DFT-r2SCAN predicts that an O atom (bonded to 1 Ga and 2 Zn; 3.05 Å from the defect) at interstitial H (charge -1; as a hydroxyl; nearest metals Zn at 2.5 Å, In at 2.7 Å, Zn at 2.7 Å, Ga at 3.0 Å and Zn at 3.2 Å) in low-density amorphous InGaZnO<sub>4</sub> (5.24 g/cm³) (remark: such values missed their lab check; a learned potential made the glass; metals trap two of the electrons, and in HSE06 such forms are almost never as stable as charge +1; includes a lasting rearrangement of the glass; the sign means little, as η is near 1) has an electric quadrupole coupling constant C_Q of the O-17 nucleus of 4.79 MHz and a η<sub>Q</sub> of 0.91.